[r²SCAN+rVV10] I1 Lu1 Te1 [P3m1]: basal-plane hole effective mass = 1.1 mₑ, hole mass parallel to the c-axis = 1.6 mₑ
[r²SCAN] Ba1 Si2 Sr1 [Pmc21]: mean atomic volume = 29.6 Å³/atom
[r²SCAN] LaPd7Bi2 [I4/mmm]: computed Eg (with SOC) = 0.00 eV
[r²SCAN] Bi2 Fe1 Hf6 [P-62m]: distance between the nearest hafnium and iron atoms = 2.59 Å, distance between the nearest hafnium and bismuth atoms = 3.03 Å